| Crystal | Space group | Case | Method | Volume [Å³ per atom] |
|---|---|---|---|---|
| Al₂GeSe | I4̄2d | at 4 GPa | AM05 | 22.3 |
| YGe2 | P6/mmm | - | PET-OMAD-S (machine-learned potential) | 20.9 |
| Mg2ZnBN3 | I4/mmm | - | DFT-LDA | 10.2 |
| C14H12N2S4 | P-1 | - | SCAN+rVV10 | 10.7 |
| CuRu₃ | Pmm2 | - | DFT-LDA | 12.7 |
| Ru7Ga3 | C2/m | - | r2SCAN+rVV10 | 13.6 |
| InAg₄Ba₂Si₃ | P4̄m2 | - | PET-OMAD-S (machine-learned potential) | 22.1 |
| MnIn₃Co₂S₈ | R3̄m | - | r2SCAN meta-GGA | 20.4 |
| SnCu₅ | Cmmm | at 4 GPa | r2SCAN meta-GGA | 12.8 |
| Ir5CuAl4 | P4/mmm | - | MACE-MPA-0 (machine-learned potential) | 13.5 |
| Cd₂SrK₂Te₄ | C2/m | - | GGA-PBEsol | 35.0 |
| Zr₆Ge₂N | P3̄1m | - | HISS | 20.3 |